DFT results

[r²SCAN+rVV10] wurtzite ZnO with Na on 8.33% of the cation sites and Ga on 8.33% of the cation sites, stress-free, one quasi-random Zn40Na4Ga4O48 cell: Bader charge of Zn (average) = 1.28 e